Computed values

Task: estimate the DFT (r2SCAN) result for La3Pd20Ge6 (Fm-3m).
Answer: CIELAB lightness L* 73, color coordinate a* 6, CIELAB b* (+ yellow, − blue) 0.00 and colour coordinate C* (CIELAB) 6

Q: What does DFT (r2SCAN) give for ScIr4B4 (P42/nmc)?
A: The CIELAB lightness L* is 77, the color coordinate a* is 0.00, the CIELAB b* (+ yellow, − blue) is -2 and the colour coordinate C* (CIELAB) is 2.

Task: estimate the DFT (r2SCAN) result for Sc5ZrIn4 (P4/mmm).
Answer: CIELAB lightness L* 75, color coordinate a* 1, CIELAB b* (+ yellow, − blue) -2 and colour coordinate C* (CIELAB) 2

Q: What does DFT (r2SCAN) give for FrAuGa (Cmce)?
A: The CIELAB lightness L* is 73, the color coordinate a* is -4, the CIELAB b* (+ yellow, − blue) is 4 and the colour coordinate C* (CIELAB) is 5.

Task: estimate the DFT (r2SCAN) result for Ba2PdPt4In3 (P-4m2).
Answer: CIELAB lightness L* 76, color coordinate a* 3, CIELAB b* (+ yellow, − blue) -1 and colour coordinate C* (CIELAB) 3

Task: estimate the DFT (r2SCAN) result for La3Rh2In3Ge (P-62m).
Answer: CIELAB lightness L* 79, color coordinate a* 1, CIELAB b* (+ yellow, − blue) 1 and colour coordinate C* (CIELAB) 2

Task: estimate the DFT (r2SCAN) result for ZrNbNi2Ge4 (P4mm).
Answer: CIELAB lightness L* 78, color coordinate a* 3, CIELAB b* (+ yellow, − blue) 0.00 and colour coordinate C* (CIELAB) 3

Q: What does DFT (r2SCAN) give for Ca2LaGeN (P4/mmm)?
A: The CIELAB lightness L* is 66, the color coordinate a* is 0.00, the CIELAB b* (+ yellow, − blue) is -4 and the colour coordinate C* (CIELAB) is 4.